Computed values

crystal  space group  case  theory  calculated smallest direct gap [eV]
strontium cadmium arsenide SrCd2As2  P-3m1  (0001) biaxial strain, ε = +2.4%  HSE06@PBE  0.632